Calculated properties

crystal	space group	case	method	result	experiment
ordered In1.5Al0.5BN3	P31m, #157	-	PET-OMat-S (machine-learned potential)	cell volume per atom 11.5 Å³/atom	-
HfSSe	P3m1, #156	-	PBE+D3(BJ)	bulk modulus B 38 GPa	-
4H-SiC	P63mc	-3.6% biaxial strain in the (0001) plane	GFN1-xTB (tight binding)	directionally averaged hole effective mass (harmonic mean) 1.052 m_0; E_strained − E_unstrained 47.88 meV per atom; mean biaxial stress (tension positive) -19.85 GPa	unstrained SiC (4H, P63mc): hole mass 1 m_e (300 K)
ordered NbS0.5Se1.5	P-6m2, #187	-	PBE+D3(BJ)	formation energy per atom -0.93 eV per atom	-
Au2BiAsO8	C2, #5	+3% axial strain along [100] at fixed cross-section	GGA-PBE	mean distance to the closest neighbouring atom 1.924 Å; d_min(As–first shell) 1.790 Å; longest As–neighbour distance in the first coordination sphere 1.863 Å	-
ordered In0.5Ga0.5S	P-6m2, #187	keeping the InGaSe2 lattice	HSE06@PBE	computed band gap E_g 1.18 eV	-
ZrTa3Si4	Pmm2, #25	-	GGA-PBEsol	lattice constant a 3.389 Å; b 7.898 Å; cell parameter along the c axis 4.822 Å; theoretical density 9.602 g/cm^3; mean distance to the closest neighbouring atom 2.643 Å	-
B20 CoSi	P213, #198	biaxial ε_∥ = +1.5%, (111) plane	GGA-PBE	lowest q = 0 optical phonon frequency ν_opt (minus sign if imaginary) 175.0 1/cm	-
TaCo2Al	P4/mmm, #123	-	MACE-MPA-0 (machine-learned potential)	cell volume per atom 13.0 Å³/atom	-
ordered AlSb0.5As0.5	R3m, #160	(0001)-plane biaxial strain: -2.4%, cell clamped out of plane	GGA-PBE	E_strained − E_unstrained 14.19 meV per atom; mean biaxial stress (tension positive) -3.684 GPa	-
Be2InN2Cl	P-6m2, #187	-	HSE06@PBE	computed band gap E_g 2.00 eV	-
Ni3IrGe2Si2	I4mm, #107	-3% strain applied along the [110] axis	GGA-PBE	lattice constant a 4.622 Å; cell parameter along the c axis 9.829 Å; theoretical density 9.024 g/cm^3; mean distance to the closest neighbouring atom 2.432 Å; d_min(Si–first shell) 2.448 Å; longest Si–neighbour distance in the first coordination sphere 2.467 Å	-